With DFT-r2SCAN, we obtain for H interstitial in amorphous In-Sn-Zn-O (In:Sn:Zn = 4:1:1) (EF = E_CBM, μ = ½E(H2)) (remark: a learned potential made the glass; not checked against measurements) a site-to-site standard deviation of the formation energy in charge state +1 of 0.25 eV and an RMS deviation of the formation energy from its site average (q = -1, q = -1 limited to hydride configurations) of 0.35 eV.

With DD-PBE0, we obtain for oxygen interstitial defect in a-In-Zn-O, In/Zn = 1/3 (EF = E_CBM, μ = ½E(O2)) (remark: a learned potential made the glass; not checked against measurements, and a related check on crystals missed) a site-to-site standard deviation of the formation energy in charge state -2 of 0.22 eV.

Calculations on V_O in a-In-Ti-O (In:Ti = 5:1) (EF = E_CBM, μ = ½E(O2)) with DD-PBE0 (remark: a learned potential made the glass; not checked against measurements; single trapped electrons weren't searched, and may be lower in hybrids; some of its traps are shallow in r2SCAN, and may ionise in a larger cell) yield a site-to-site standard deviation of the formation energy in charge state 0 of 0.63 eV.

With HISS, we obtain for hydrogen interstitial defect in a-In-Sc-O, In/Sc = 5/1 (EF = E_CBM, μ = ½E(H2)) (remark: a learned potential made the glass; not checked against measurements) a site-to-site standard deviation of the formation energy in charge state +1 of 0.11 eV and an RMS deviation of the formation energy from its site average (q = -1, q = -1 limited to hydride configurations) of 0.38 eV.

With HSE06 (relaxed in HSE06), we obtain for a V_O filled by one H in amorphous In-La-O, In:La = 5:1 (EF = EC, with ½O2 and ½H2 as reference states) (remark: a learned potential made the glass; not checked against measurements) a site-to-site standard deviation of the formation energy in charge state +1 of 0.28 eV.

Calculations on a V_O filled by one H in amorphous In-Ta-O, In:Ta = 5:1 (EF = EC, with ½O2 and ½H2 as reference states) with HSE06 (relaxed in HSE06) (remark: a learned potential made the glass; not checked against measurements; single trapped electrons weren't searched, and may be lower in hybrids) yield a site-to-site standard deviation of the formation energy in charge state +1 of 0.52 eV.

Calculations on an O vacancy occupied by a single H atom in amorphous In-Al-Zn-O (In:Al:Zn = 3:1:2) (EF = EC, with ½O2 and ½H2 as reference states) with DFT-r2SCAN (remark: a learned potential made the glass; not checked against measurements) yield a site-to-site standard deviation of the formation energy in charge state +1 of 0.54 eV.

Calculations on a V_O filled by one H in amorphous In-W-O, In:W = 5:1 (EF = EC, with ½O2 and ½H2 as reference states) with DD-PBE0 (remark: a learned potential made the glass; not checked against measurements; single trapped electrons weren't searched, and may be lower in hybrids; some of its traps are shallow in r2SCAN, and may ionise in a larger cell) yield a site-to-site standard deviation of the formation energy in charge state -1 of 0.48 eV.

With HSE06 (relaxed in HSE06), we obtain for V_O in a-Ga-Sn-O (Ga:Sn = 1:1) (EF = E_CBM, μ = ½E(O2)) (remark: a learned potential made the glass; not checked against measurements; some of its traps are shallow in r2SCAN, and may ionise in a larger cell; at some sites another trap is over 1 eV lower) a site-to-site standard deviation of the formation energy in charge state 0 of 0.56 eV.